crystal	space group	case	method	remark	result	measured
rhombohedral Ca2O5Zn3	No. 160	-	rVV10	-	electron band mass 0.23 m_0	-
Ta2NbW3C3	P3m1	-	mBEEF	-	density of electronic states g(E) within roughly 0.2 eV on either side of the Fermi level 0.325 states/eV per atom	-
cubic double perovskite Ba2O6ScTa	-	-	r²SCAN	-	ΔHf -3.50 eV atom⁻¹	-
tetragonal GaPSe4	No. 112	-	TPSSh	-	calculated band gap 2.37 eV	-
tetragonal CdF4Sr	No. 88	-	PBEsol	-	D_calc 5.240 g/cm^3; average nearest-neighbor distance 2.285 Å; unit-cell parameter a 5.592 Å; unit cell dimension c 11.19 Å; average Cd-site bond length (4 nearest neighbors) 2.251 Å	-
stannite CCdTS	No. 121	-	HSE06	-	calculated band gap 1.11 eV	band gap 1.4 eV (tetragonal)
RbLiHgF6	P312	-	r²SCAN	-	density of electronic states g(E) within roughly 0.2 eV on either side of the Fermi level 1.110 states/eV per atom	-
monoclinic Ag2SSe3SiZn	No. 8	(100) biaxial strain, ε = -2.4%	HSE06	without LO-TO splitting	ω_max(Γ) 492 1/cm	-
Na2HfO3	C2/c	-	r²SCAN	doubtful: two programs disagree under PBEsol	ΔHf -2.75 eV atom⁻¹	-
tetragonal CuPd2Ta	No. 139	-	rev-vdW-DF2	-	ΔHf -0.32 eV atom⁻¹	-
trigonal HfRh9V2	No. 164	-	RPA@r2SCAN	-	ΔHf -0.52 eV atom⁻¹	-
rhombohedral CdO8S2Sr	No. 148	-	SevenNet-0 (machine-learned potential)	-	C44 27.31 GPa; Poisson's ratio (Hill) 0.313; longitudinal sound speed in the polycrystalline material 4.556 km/s; polycrystalline transverse sound velocity 2.377 km/s; θD from the mean sound velocity 335.6 K	-
tetragonal LaNiRuSi2	No. 119	-	MACE-MPA-0 (machine-learned potential)	-	ΔHf -0.82 eV atom⁻¹	-
rhombohedral Al2BGaP4	No. 160	(0001) biaxial strain, ε = +1.2%	PET-OMat-S (machine-learned potential)	-	strain energy per atom 3.124 meV/atom; average of the two in-plane principal stresses (tension taken as positive) 2.204 GPa	-
rhombohedral Al4Pt	No. 166	-	SevenNet-l3i5 (machine-learned potential)	-	Hill-averaged shear modulus GH 20.13 GPa; Young's modulus (Voigt–Reuss–Hill average) 56.52 GPa; C11 116.9 GPa; C12 84.19 GPa; C13 81.83 GPa; C33 161.1 GPa	-
I8BrCl3	P1	-1.5% biaxial strain in the (100) plane	DD-r2SCANH	-	calculated band gap 2.62 eV	-